DFT results

Task: estimate the PBEsol on r2SCAN+rVV10 geometries result for a freestanding HfO2 membrane with (-111) faces and 6 cation layers, derived from the monoclinic P21/c polymorph (unpassivated, 44 Å² cell containing 2 In_Hf and 1 oxygen vacancy, dopants in the second cation layer from the surface) (remark: not checked against measurements).
Answer: solution energy (taking up bixbyite In2O3 and giving off monoclinic HfO2) 0.967 eV per In and E_vac offset change vs. undoped film (dopant-side face − far face) 0.07 eV